Simulation summary

We ran rSCAN on V$_2$InC (space group P6$_3$/mmc) and found that its mean density of states in a window of roughly ±0.2 eV centred on E$_F$ is 0.611 states/eV per atom.

We ran MS2 on ScAl$_2$As$_3$ (space group P$\bar{6}$m2) (at the lattice parameters of ScAl$_2$P$_3$) and found that its mean density of states in a window of roughly ±0.2 eV centred on E$_F$ is 0.191 states/eV per atom.